[r2SCAN] Cs2NaInH6 (Fm-3m): 1s orbital population per H atom (occupied states) = 1.4, centre of gravity of the occupied H 1s states with respect to the top of the valence band = -1.80 eV